{"compound": "non-crystalline In-Zn oxide of metal composition In:Zn = 1:1", "system": "O atom (of a hydroxyl; neighbours Zn at 1.93 Å (which has 4 O), Zn at 1.94 Å (4 O); H at 0.980 Å; 0.98 Å from the defect) at interstitial H (charge -1; as a hydroxyl; nearest metals Zn at 2.5 Å, Zn at 2.6 Å, Zn at 2.7 Å, In at 2.9 Å and Zn at 3.2 Å)", "method": "r2SCAN ΔSCF", "remark": "a learned potential made the glass; it may ionize in a larger cell; metals trap two of the electrons, and in HSE06 such forms are almost never as stable as charge +1; without the cell's charged background, about 0.2 eV higher per unit of positive charge", "ΔBE(O 1s) relative to the O mean in the defect-free film [eV]": 0.92}
{"compound": "bilayer of a-ZrO2 on top of a-Al2O3", "system": "O atom (bonded to 3 Zr at 2.00 to 2.10 Å; 2.5 Å from the defect's centre; 1.5 Å into the amorphous ZrO2 from the interface) at an O vacancy (charge 0; 1.9 Å into the amorphous ZrO2 from the interface) in a stack", "method": "HSE06 ΔSCF", "remark": "atoms' shifts narrowly missed their lab check; one small model of the interface", "ΔBE(O 1s) vs. the interior mean of defect-free amorphous ZrO2 [eV]": 0.25}
{"compound": "non-crystalline Ga-Zn oxide of metal composition Ga:Zn = 2:1", "system": "O atom (of a hydroxyl; neighbours Ga at 1.89 Å (which has 4 O), Ga at 2.14 Å (5 O); H at 0.979 Å; 0.98 Å from the defect) at interstitial H (charge +1; as a hydroxyl; nearest metals Ga at 2.3 Å, Ga at 2.6 Å, Ga at 2.7 Å, Ga at 3.1 Å and Ga at 3.3 Å)", "method": "LAK ΔSCF on r2SCAN geometries", "remark": "a learned potential made the glass; includes a lasting rearrangement of the glass; without the cell's charged background, about 0.2 eV higher per unit of positive charge", "ΔBE(O 1s) relative to the O mean in the defect-free film [eV]": 1.35}
{"compound": "SiO2 on Si0.75Ge0.25(110) strained to Si", "system": "O atom (bonded to 2 Si at 1.60 to 1.67 Å with an angle of 140°; 3.3 Å from the defect's centre; 0.4 Å into the amorphous SiO2 from the interface) at a Si dangling bond (backed by three Si, a centre of the Pb family) (charge -1; 0.6 Å into the Si0.75Ge0.25 from the interface) in a stack", "method": "HSE06 ΔSCF", "remark": "atoms' shifts narrowly missed their lab check; one small model of the interface", "ΔBE (O 1s, same atom, with defect minus without) [eV]": -0.56}